Simulation summary

Compound	Space group	System	Method	p-orbital spin population in the atom's PAW sphere [electrons]
alpha-quartz SiO2	P3221	N on O's site next to N on O's site, charge +1, spin 1/2, about C1 symmetry, nucleus: N with 1 N at 1.38 Å and 2 Si at 1.85 to 1.86 Å, part of the defect, 1.38 Å from the atom with the most spin	HSE06	0.301